AlHf4C2N in P63/mmc by r²SCAN → mean Bader charge (Hf) 1.82 e, mean Bader charge (Al) -0.91 e, mean Bader charge (C) -2.22 e, mean Bader charge (N) -1.93 e
ZnCo2SbO6 in P1 by r2SCAN+U → electron density of states mass 7.1 m_e, effective density of conduction states at 300 K 4.7e+20 per cm³, distance to the next conduction band of its spin 1.36 eV, hole mass 3.8 m_e, hole density of states mass 3.8 m_e, effective density of valence states at 300 K 1.9e+20 per cm³
Au3PtBa2Sb4 in P-4m2, recoil-free γ-ray resonance absorption by antimony-121 by r2SCAN+rVV10 → mean isomer shift against InSb -0.65 mm/s
Ti3SbN in Cmcm by r²SCAN → formation energy -1.11 eV/atom
Zn2HgTl3F9 in P-3m1 by HSE06 → computed band gap 4.40 eV
YBaKBr6 in P-31c by r2SCAN+rVV10 → formation energy -2.20 eV/atom
FeCo3La4O12 in P-1 by r2SCAN+U → mean spins with what they induce (Fe) 5 μB
Pt8MgSr3 in R3m by r²SCAN → states at the Fermi level per eV per atom of its element (Sr 4d) 0.30, states at the Fermi level per eV per atom of its element (Pt 5d) 0.50